Calculated properties

formula; space group; system; method; remark; result; lab value
Co3FeNi8; P-31m, #162; -; HSEsol; -; computed band gap 0.00 eV; -
AlCuPtTi; F-43m, #216; (110) surface, slab thickness = 10.8 Å; mTASK; -; density of states within about 0.2 eV of the Fermi level 0.371 states/eV per atom; -
GeN4Si2; P21/m, #11; -; PBEsol; -; formation energy -0.90 eV per atom; -
Hf3S9SeZr2; P3m1, #156; neutral S-site vacancy (site 5 of 9), 45-atom supercell, referenced to the pure elements; SevenNet-0 (machine-learned potential); doubtful: it includes the strain energy of another functional's geometry; formation energy 2.43 eV; -
Hf5Ta2C7; P-1; neutral C vacancy (next to 5 Hf and 1 Ta), 28-atom cell, from the pure elements; r²SCAN+SOC; doubtful: it includes the strain energy of another functional's geometry; formation energy 1.58 eV; -
AuGaS2; Cc; (010) surface, 12.6 Å film; rev-vdW-DF2; doubtful: it includes the strain energy of another functional's geometry; surface energy 0.43 J/m²; -
Hf2AsP; P63/mmc; -; HSE06; -; density of states within about 0.4 eV of the Fermi level 0.202 states/eV per atom; -
NaSbSe2; C2/m, #12; -; PBEsol+D3; -; computed band gap 0.65 eV; NaSbSe2 (Fm-3m): band gap 1.3 eV (298 K, approximate)